* Ni2SnSb(11-20) surface [P-6m2, #187], 9.8 Å thick film: DFT-PBEsol specific surface energy 1.34 J/m2
* Zr2ZnC(001) surface [Cmcm, #63], 6.8 Å thick film: BEEF-vdW (remark: doubtful: it includes the strain energy of another functional's geometry) specific surface energy 1.64 J/m2
* Ti2TaMn3(110) surface [P4/mmm, #123], 8.4 Å thick film: DFT-PBEsol specific surface energy 2.89 J/m2
* CuAl5 [Pmmm], (110) surface, 4.5 Å film: MACE-MPA-0 (machine-learned potential) specific surface energy 0.72 J/m2
* ZrNb2N(100) surface [P4/nmm, #129], 6.6 Å thick film: DFT (LDA) (remark: doubtful: it includes the strain energy of another functional's geometry) specific surface energy 2.75 J/m2
* Lu2S2Te(010) surface [Immm, #71], 10.4 Å thick film: DFT (LDA) (remark: doubtful: it includes the strain energy of another functional's geometry) specific surface energy 0.53 J/m2
* MgBe2S3(010) surface [Cc, #9], 10.9 Å thick film: PBEsol+D3(BJ) (remark: doubtful: it includes the strain energy of another functional's geometry) specific surface energy 0.92 J/m2
* Be2HgZnS4(010) surface [Cm, #8], 7.3 Å thick film: DFT-HSE06 specific surface energy 0.23 J/m2
* YInV2O8 [I-4m2], (100) surface, 10.5 Å film: HISS (remark: doubtful: it includes the strain energy of another functional's geometry) specific surface energy 0.55 J/m2
* Pd2Au3CuSn6(110) surface [C2/m, #12], 8.2 Å thick film: PET-OMat-S (machine-learned potential) specific surface energy 0.66 J/m2
* L12 titanium trialuminide(111) surface, 4.6 Å thick film: DFT-PBEsol specific surface energy 1.43 J/m2
* NbPtCu [P-6m2], (11-20) surface, 6.5 Å film: DFT (LDA) (remark: doubtful: it includes the strain energy of another functional's geometry) specific surface energy 2.89 J/m2
* TaAl(001) surface [I4_1/amd, #141], 10.7 Å thick film: DFT-r2SCAN specific surface energy 1.96 J/m2
* Sn3Sb2As [I4/mmm], (110) surface, 12.0 Å film: DFT-HSE06 (remark: doubtful: it includes the strain energy of another functional's geometry) specific surface energy 0.24 J/m2
* CaNi4Si6(001) surface [I-42m, #121], 8.4 Å thick film: DFT (LDA) (remark: doubtful: it includes the strain energy of another functional's geometry) specific surface energy 1.40 J/m2
* Mg4ZnGa(110) surface [P4/mmm, #123], 9.2 Å thick film: DFT-r2SCAN specific surface energy 0.74 J/m2
* RbLi2SbBr6 [R-3], (11-20) surface, 10.3 Å film: DFT (LDA) (remark: doubtful: it includes the strain energy of another functional's geometry) specific surface energy 0.22 J/m2
* Ca2Pd6Ga [C2/m], (001) surface, 5.9 Å film: DFT (LDA) (remark: doubtful: it includes the strain energy of another functional's geometry) specific surface energy 1.26 J/m2
* Hf2MnB2 [P4/mbm], (101) surface, 4.4 Å film: SevenNet-l3i5 (machine-learned potential) specific surface energy 2.68 J/m2
* ScPtGaAl(110) surface [Cmc2_1, #36], 11.5 Å thick film: HISS (remark: doubtful: it includes the strain energy of another functional's geometry) specific surface energy 2.02 J/m2
* ScZr4Ru5(110) surface [P4/mmm, #123], 4.6 Å thick film: DFT-HSE06 (remark: doubtful: it includes the strain energy of another functional's geometry) specific surface energy 2.31 J/m2
* Mg5Rh4Ga2(001) surface [P-1, #2], 7.5 Å thick film: DFT (LDA) (remark: doubtful: it includes the strain energy of another functional's geometry) specific surface energy 1.94 J/m2
* TiAu2Zn2(001) surface [Cmcm, #63], 8.6 Å thick film: DFT-HSE06 (remark: doubtful: it includes the strain energy of another functional's geometry) specific surface energy 1.30 J/m2
* Ti3Ru(100) surface [Immm, #71], 9.2 Å thick film: HSEsol (remark: doubtful: it includes the strain energy of another functional's geometry) specific surface energy 2.72 J/m2
* Ba2GaSe(100) surface [Cmcm, #63], 9.4 Å thick film: DFT-PBEsol specific surface energy 0.60 J/m2
* SrAu3Si2(100) surface [C2/m, #12], 7.3 Å thick film: rev-vdW-DF2 (remark: doubtful: it includes the strain energy of another functional's geometry) specific surface energy 0.91 J/m2
* SrLa2Cu6(10-10) surface [P6/mmm, #191], 12.8 Å thick film: PET-OMAD-S (machine-learned potential) specific surface energy 1.01 J/m2
* Nb5WMn4(110) surface [P4/mmm, #123], 8.7 Å thick film: DFT-r2SCAN (remark: doubtful: the cells may be in different spin or electronic states, so their differences needn't come from the stated change) specific surface energy 2.27 J/m2
* LaPdCd(10-10) surface [P-62m, #189], 19.8 Å thick film: vdW-DF-cx (remark: doubtful: it includes the strain energy of another functional's geometry) specific surface energy 1.45 J/m2
* scandium(III) sulfide (Sc2S3) [C2/c, #15], (010) facet, 10.8 Å thick film: r²SCAN+D3(BJ) specific surface energy 0.70 J/m2
* ScAuSn(10-10) surface [P6_3mc, #186], 11.8 Å thick film: HSEsol (remark: doubtful: it includes the strain energy of another functional's geometry) specific surface energy 1.60 J/m2
* TiAlN2(11-20) surface [R-3m, #166], 8.7 Å thick film: TM (remark: doubtful: it includes the strain energy of another functional's geometry) specific surface energy 3.28 J/m2